[LDA] wurtzite ZnO with Mg on 66.7% of the cation sites, (0001) film at +2% biaxial strain, one quasi-random Mg32Zn16O48 cell, lowest unconstrained path found for polarization reversal in 48 formula units (remark: not checked against measurements; its saddle is one of uniform reversal): barrier height for polarization switching = 29.9 meV per formula unit
[PBEsol ΔSCF on r2SCAN+rVV10 geometries] adsorbate-free Si(100) with buckled Si-Si dimers in a p(2×2) arrangement, N atom (bonded to 2 C and Zr; one of 2 alike) of intact adsorbed Zr(NMe2)4, areal coverage of 0.85 per square nanometer (remark: not checked against measurements): N 1s core-level shift relative to N bonded to 2 C and Zr in gas-phase Zr(NMe2)4 = 0.14 eV
[rev-vdW-DF2] SiF overlayer on tetragonal WSi2(112) with Si termination, periodic surface cell of 1.24 square nanometres (remark: not checked against measurements; lies above a mixture of thinner and denser layers in rev-vdW-DF2; may be far too high, as forms that rebuild the surface were set aside): integral formation energy per adsorbate at 6.4 nm⁻² coverage, vs. HF(g), SiH4(g) and H2(g) = -1.37 eV
[r²SCAN] 4H-silicon carbide in P63mc, cobalt in an interstitial position: cobalt Bader net charge at a total defect charge of +3 = 0.50 e, cobalt Bader net charge at a total defect charge of +2 = 0.40 e, cobalt Bader net charge at a total defect charge of +1 = 0.30 e, cobalt Bader net charge at a total defect charge of 0 = -0.09 e, cobalt Bader net charge at a total defect charge of -1 = -0.39 e
[RPBE] pseudomorphic Ti/Mo(110) (remark: the same calculation in r2SCAN+rVV10 missed its lab check on wetting; a layer relaxed to another structure in this method): ΔE per atom for adding monolayer 3 from unstrained bulk metal = 0.10 eV
[r²SCAN] an extra Al atom in amorphous CaMgSi2O6, mean over cells' lowest sites (remark: not checked against measurements; a learned potential made the glass; charge or spin leaves the guest in some cells): (+1/0) level relative to the valence band maximum = 4.07 eV
[r2SCAN+rVV10] polar Pca2₁ phase of Hf0.5Zr0.5O2 with 6.25 cat.% Y and compensating vacancies on 1.56% of O sites, ε = +1% (biaxial), (001) film, Hf15Zr15Y2O63 SQS supercell, uniform P reversal, spacer and polar layers trading places: anion switching displacement relative to the cations (mean) = 0.512 angstrom, effective charge per anion over the polarization reversal path = -1.92 e
[r2SCAN+rVV10] N adsorbed on clean Al(110), coverage 4.4 nm⁻², in-plane supercell area: 0.90 nm2 (remark: a rebuilt layer, which a real surface needn't reach): mean bonded N–Al interatomic distance for introduced nitrogen (coordinated by 4 Al, at least one exceeding its height by more than 0.6 Å) = 1.908 angstrom